Computed values

Calculations on initially bare bixbyite Y2O3(111), after adsorbing 1.5 HBr per nm² (1.94 nm² cell) with r2SCAN+rVV10 (remark: from a provisional projection) yield a bond-averaged H-O ICOHP for added H atoms with O coordination number 1 of -9.35 eV and an ICOBI bond index of the H–O bonds, averaged over added H with O coordination number 1 of 0.82.